4H-silicon carbide, S_C–Ga_Si, lowest formation energy configuration for each q; HSE (remark: not checked against measurements); V_rel (q = +1, E_F = VBM) 13.1 Å3; relaxation volume (charge state +1, electron reservoir at the CBM) 13.5 Å3; slope of defect formation energy vs. (001) biaxial tensile strain, charge state +1, Fermi level at VBM -374 meV/%; strain sensitivity of the defect formation energy under [100] uniaxial tensile stress, signed minimum over orientations (q = +1, Fermi level at VBM) -162 meV/%; maximum strain derivative of the defect formation energy over orientations, uniaxial tension along [100], charge state +1, Fermi level at the VBM -141 meV/%
bixbyite yttria, Sc_Y, lowest formation energy configuration for each q; HSEsol (remark: not checked against measurements); V_rel (q = +1, E_F = VBM) -6.3 Å3; relaxation volume (charge state +1, electron reservoir at the CBM) -2.0 Å3
monoclinic HfO2 in P21/c, Ba on Hf's site next to S on O's site, in its lowest form at each charge; r²SCAN (remark: not checked against measurements); V_rel (q = +2, E_F = VBM) 20.6 Å3; relaxation volume (charge state +2, electron reservoir at the CBM) 22.3 Å3; slope of defect formation energy vs. (001) biaxial tensile strain, charge state +2, Fermi level at VBM -438 meV/%; formation energy strain slope, uniaxial tension ∥ [100], q = +2, E_F − E_VBM = 0 -118 meV/%